LiAgCdSiSe3Te (P1) by MACE-MPA-0 (machine-learned potential) => GH 12.77 GPa, Young's modulus (Voigt–Reuss–Hill average) 33.98 GPa, ν (Hill average) 0.330, isotropic aggregate VP 3.260 km/s, polycrystalline transverse sound velocity 1.641 km/s, Debye temperature from elastic wave velocities 182.3 K
HfSi3O8 (C2/m) by PBEsol => GH 160.6 GPa, Young's modulus (Voigt–Reuss–Hill average) 402.9 GPa, ν (Hill average) 0.254, isotropic aggregate VP 8.956 km/s, polycrystalline transverse sound velocity 5.142 km/s
Ti2V2W3 (R-3m) by SevenNet-0 (machine-learned potential) => GH 38.70 GPa, Young's modulus (Voigt–Reuss–Hill average) 109.4 GPa, single-crystal elastic constant C11 261.8 GPa, single-crystal elastic constant C12 185.5 GPa, single-crystal elastic constant C13 182.0 GPa, single-crystal elastic constant C33 267.5 GPa
Hg2CdSTe2 (Cm) by PET-MAD-S 1.6 (machine-learned potential) => GH 12.59 GPa, Young's modulus (Voigt–Reuss–Hill average) 34.42 GPa, ν (Hill average) 0.366, isotropic aggregate VP 2.936 km/s, polycrystalline transverse sound velocity 1.347 km/s, Debye temperature from elastic wave velocities 142.5 K